Simulation summary

| Compound | Space group | Case | Functional | Remark | Conduction-band discontinuity ΔE_C with respect to CdTe (one-shot GW, lowest-energy surface) [eV] |
|---|---|---|---|---|---|
| bismuth oxyselenide (Bi2O2Se) | I4/mmm | (001) surface | band alignment in G0W0 (on r2SCAN's bands) | about 1.2 eV more on a face of like energy | -0.50 |